DFT results

r²SCAN+rVV10 gives a Sc10Ge3Te3(0001) slab in P-62m a surface energy σ of 1.00 J/m^2.